Computed values

rev-vdW-DF2 run on reaction IrCp(CO)2* + O* → IrCp(CO)* + CO2* on Ir(100) (remark: this method missed its lab check; an adsorbate's ring lies on the surface, and has nearly left its metal; the saddle is only one stage's, and another may be higher; DFT didn't follow the whole path) finished: transition-state energy relative to the separately adsorbed reactants = 1.96 eV
RPBE//rev-vdW-DF2 run on elementary step *Al(CH₃)₂ + *MoO₂I₂ → *Al(CH₃)₂I + *MoO₂I on the Mo(111) surface (remark: a bond is so stretched that an adsorbate may be little more than its pieces; the barrier may be far too high, as the path may not begin at the reactant's lowest pose; the path's real top is probably higher; only an estimate, as no saddle converged) finished: transition-state energy relative to the separately adsorbed reactants = 1.69 eV
RPBE//rev-vdW-DF2 run on reaction Al(N(CH3)2)2* + ZrCpCl3* → Al(N(CH3)2)2Cl* + ZrCpCl2* on Al-terminated D023-ZrAl3(110) finished: transition-state energy relative to the separately adsorbed reactants = 0.54 eV
RPBE//rev-vdW-DF2 run on the reaction AlH3* + CuCl* → AlH3Cl* + Cu* on Al/Cu-terminated η2-CuAl(001) (axes b < c < a) (remark: a lower path, on which other bonds change too, may exist) finished: transition-state energy relative to the separately adsorbed reactants = 0.79 eV
rev-vdW-DF2 run on elementary step WBr₅(ads) + H(ads) → WBr₄(ads) + HBr(ads) on tetragonal WSi₂(112) (Si termination) precovered with 7.2 H nm⁻², 1.24 nm² cell (remark: this method missed its lab check on clean surfaces' barriers; the layer rearranges into a higher form than its reference, and a lower one may exist; the barrier may be too high, as the path starts above the reactants' lowest state) finished: transition-state energy relative to the separately adsorbed reactants = 2.15 eV
rev-vdW-DF2 run on the reaction Ru(dmpd)2* + H* → Ru(dmpd)* + Hdmpd* on Ru(0001) precovered with 5.0 H per nm², 1.59 nm² cell, Hdmpd: 2,4-dimethyl-1,3-pentadiene, dmpd: 2,4-dimethylpentadienyl (remark: this method missed its lab check on clean surfaces' barriers; the search may have missed a lower arrangement of the layer; only an estimate, as no saddle converged) finished: transition-state energy relative to the separately adsorbed reactants = 0.68 eV
RPBE//rev-vdW-DF2 run on elementary step MoF₅(ads) + H(ads) → MoF₄(ads) + HF(ads) on tetragonal MoSi₂(112) (Si termination) precovered with 7.3 H nm⁻², 1.24 nm² cell (remark: the surface itself rearranges; the layer rearranges into a higher form than its reference, and a lower one may exist; the path may rise further; only an estimate, as no saddle converged; further bonds break past the saddle) finished: transition-state energy relative to the separately adsorbed reactants = 1.85 eV
RPBE//rev-vdW-DF2 run on surface reaction CCHCH₂CHCCHCH₂CO* + O* ⟶ CCHCH₂CHCCHCHCO* + OH* on the Pt(111) slab finished: transition-state energy relative to the separately adsorbed reactants = 1.23 eV
optB88-vdW//rev-vdW-DF2 run on reaction H2* + F* → HF* + H* on Si-terminated ZrSi2(021) (axes c < a < b) (remark: the same calculation in rev-vdW-DF2 missed its lab check) finished: transition-state energy relative to the separately adsorbed reactants = 1.16 eV
optB88-vdW//rev-vdW-DF2 run on reaction Rh(CH2CHCHCH2)(Cp)* + O* → Rh(CH2CHCHCH2)* + cyclo[CH(O)CHCHCHCH]* on Rh(211) (remark: the same calculation in rev-vdW-DF2 missed its lab check; the path may rise further; a much lower path may exist; only an estimate, as no saddle converged) finished: transition-state energy relative to the separately adsorbed reactants = 2.92 eV
r2SCAN+rVV10//rev-vdW-DF2 run on the reaction RuO3(OH)* + H* → RuO3* + H2O* on Al/Ru-terminated RuAl(110) (remark: the same calculation in rev-vdW-DF2 missed its lab check; the saddle is only one stage's, and another may be higher; DFT didn't follow the whole path; the slab's lower magnetic state isn't used) finished: transition-state energy relative to the separately adsorbed reactants = 1.29 eV
RPBE//rev-vdW-DF2 run on reaction Ti(N(CH3)2)2Cl2* + H* → Ti(N(CH3)2)2Cl* + HCl* on Si/Ti-terminated Ti5Si3(0001) (remark: the program warned about an electronic state; the path's real top is probably higher; probably too high; only an estimate, as no saddle converged) finished: transition-state energy relative to the separately adsorbed reactants = 2.62 eV